Calculated properties

NiSi in Pmmn by PBE → DOS within ~0.2 eV of EF 0.272 states/eV per atom, average vF 5.845 10⁵ m/s
CoC2N2S2 in C2/m, neutral C-on-Co antisite, 28-atom cell by r²SCAN+rVV10 → mean outward relaxation of the nearest neighbours around the defect 0.127 Å, largest displacement magnitude among host-lattice atoms 0.617 Å